SrO2 (I4/m) was studied in DD-RSH-CAM with spin-orbit coupling, where its calculated VBM–CBM gap equals 7.69 eV.
MgMnScO4 (No. 10) was studied in r2SCAN+U, where its maximum local magnetic moment equals 3.23 Bohr magnetons, its volume magnetization μ0M equals 0.00 T and its energetic preference for ferromagnetism over the lowest-lying alternative ordering equals -55 meV per magnetic atom.
Within r²SCAN, MgFe2RuO6 (R3) is found to have an E_f of -1.73 eV atom⁻¹.
Within r2SCAN+rVV10, Bi2GeS5 (No. 36) is found to have a cell volume per atom of 24.6 A^3/atom.
CaRuSb2Te6 (Pmc21) was studied in r2SCAN+rVV10, where its net magnetic moment μ equals 0.00 Bohr magnetons per atom.
Within PBEsol+DMFT at 600 K, paramagnetic, CuHgO2 (No. 88) (double counting: following, kelvin: 600) is found to have a largest long-time local moment (z component, paramagnetic DMFT) of 0.80 Bohr magnetons and a maximum DMFT instantaneous local moment √⟨m_z²⟩ of 0.93 Bohr magnetons.
Within r²SCAN, BaSr3Pt5 (No. 38) is found to have a volumetric mass density of 9.90 g cm⁻³, a formation energy with respect to competing phases of 40 meV/atom, a cohesive energy per atom of 4.86 eV atom⁻¹ and a density of states at the Fermi level of 0.36 per eV per atom.
Sr3RhO5 (Pmc21) was studied in r²SCAN, where its E_f equals -2.15 eV atom⁻¹.
Within r2SCAN+rVV10, NbNi3Se5 (P-3) is found to have a maximum local magnetic moment of 1.14 Bohr magnetons, a volume magnetization μ0M of 0.02 T and an absolute value of the spin polarization at EF of 25 %.
Within r²SCAN, the (110) facet of C11b NbSi2 is found to have a surface energy of 1.96 J m⁻².
YBC (No. 63) was studied in r2SCAN+rVV10, where its volumetric mass density equals 4.79 g cm⁻³, its formation energy with respect to competing phases equals 52 meV/atom, its cohesive energy per atom equals 6.69 eV atom⁻¹ and its density of states at the Fermi level equals 0.18 per eV per atom.
Within r2SCAN+DMFT at 600 K with a fixed double counting, CoPd5Ge2Si (No. 38) (double counting: fixed, bands: r2scan, kelvin: 600) is found to have a magnetic-ion character at the poorer band edge in DMFT, set to 0 if gapless or if a wide band determines the gap of 0.00 %.